DFT-LDA run on ordered BiSbS₀.₅Te₀.₅Se₂ (Pm), two-dimensional crystal, layer count 2 finished: computed minimum direct energy gap = 0.434 eV
GGA-PBE run on Hf3ZrO8 (Amm2), Nb substituting for Hf (site 1 of 2), 1 in 6 finished: energy of substitution = 3.36 eV
GGA-PBE run on Zr₃Ti₂VC₆ (C2/m) finished: cell volume per atom = 11.4 Å³ per atom
r²SCAN run on WMo2CrN4 (P-3m1), (11-20) surface, 7.0 Å film (remark: doubtful: it includes the strain energy of another functional's geometry) finished: γ_surf = 2.56 J/m^2
GGA-PBEsol run on dichromium carbide (Cr₂C) (P-3m1), (10-10) face, t_film = 12.1 Å (remark: doubtful) finished: mean NN distance = 1.919 Å, slab thickness d between the centres of the outermost atoms = 10.63 Å, shortest interatomic contact = 1.883 Å
GGA-PBE run on VFe, thin film exposing the (110) face, thickness ≈ 10 Å, Ti substituted for the outermost V finished: mean NN distance = 2.406 Å, thickness between the outermost atoms = 8.520 Å, shortest interatomic distance between a substituted site and the remainder of the film = 2.526 Å
GGA-PBE run on Sr2HgSn (I4/mmm) finished: a = 5.747 Å, unit-cell parameter c = 8.051 Å, ρ = 6.177 g/cm³, mean NN distance = 3.508 Å, mean nearest-neighbour (NN) distance of strontium for a coordination number of 8 = 3.508 Å
PBE+D3(BJ) run on Sn3S2Se4 (C2/m), sheet, 1 layer finished: valence band maximum below the vacuum level = 5.98 eV
r²SCAN run on rammelsbergite (nickel diarsenide), (010) face, t_film = 11.5 Å finished: WF = 4.99 eV
GGA-PBE run on LaCu₂Si₂ (I4/mmm), (100) face, t_film = 4.1 Å finished: near-Fermi-level density of states (DOS, window half-width ≈ 0.2 eV) = 0.409 states/eV per atom
GGA-PBE run on NiIBr, two-dimensional crystal (remark: doubtful) finished: valence band maximum below the vacuum level = 5.00 eV
MS2 run on ordered In₀.₅Al₀.₅Sb (R3m), (11-20) face, t_film = 4.5 Å (remark: doubtful: it includes the strain energy of another functional's geometry) finished: γ_surf = 0.47 J/m^2